With r²SCAN, we obtain for an O atom (bonded to 2 In and 1 Ga; 3.02 Å from the defect) at an O vacancy holding one H (charge +1; as H on metal; the missing O was bonded to 3 Ga; nearest metals Ga at 1.9 Å, Ga at 1.9 Å, Ga at 2.6 Å, In at 3.2 Å and Ga at 3.3 Å) in indium gallium oxide (amorphous, 1 In per 2 Ga) (remark: such values missed their lab check; a learned potential made the glass) a C_Q (e²qQ/h) of ¹⁷O of 5.54 MHz and a quadrupole asymmetry parameter η of 0.17.
With LAK on r²SCAN geometries, we obtain for an O atom (bonded to 2 Ga and 1 Zn; 3.83 Å from the defect) at interstitial H (charge -1; as H on metal; nearest metals Ga at 1.6 Å, Zn at 1.8 Å, Ga at 2.9 Å, Ga at 3.2 Å and Zn at 3.2 Å) in gallium zinc oxide (amorphous, 2 Ga per 1 Zn) (remark: such values missed their lab check; a learned potential made the glass; usually not the lowest form at this charge) a C_Q (e²qQ/h) of ¹⁷O of -4.57 MHz.
With LAK on r²SCAN geometries, we obtain for an O atom (bonded to 1 In, 2 Ga and 1 Zn; to 2 Ga and 1 Zn without the defect; 2.39 Å from the defect) at an O vacancy with one H 2.6 Å away (charge -1; as H on metal; the missing O was bonded to 1 In and 2 Ga; the metals nearest to the vacant site are Ga at 1.4 Å, In at 1.9 Å, Ga at 2.1 Å, Zn at 3.1 Å and Ga at 3.4 Å) in amorphous InGaZnO_x (In/Ga/Zn molar ratio 1/4/1) (remark: such values missed their lab check; a learned potential made the glass; metals trap two of the electrons, and in HSE06 such forms are almost never as stable as charge +1) a C_Q (e²qQ/h) of ¹⁷O of -3.85 MHz.
Calculations on an O atom (bonded to 1 In, 1 Ga and 1 Zn; to 2 In, 1 Ga and 1 Zn without the defect; 2.44 Å from the defect) at an O vacancy (charge +2; the missing O was bonded to 1 Ga and 2 Zn; nearest metals Zn at 2.1 Å, Ga at 2.1 Å, Zn at 2.9 Å, In at 2.9 Å and Ga at 3.1 Å) in InGaZnO$_{4}$ (amorphous, quench rate = 3 K/ps) with HSE06 on r²SCAN geometries (remark: such values missed their lab check; a learned potential made the glass; includes a lasting rearrangement of the glass) yield a C_Q (e²qQ/h) of ¹⁷O of -4.33 MHz.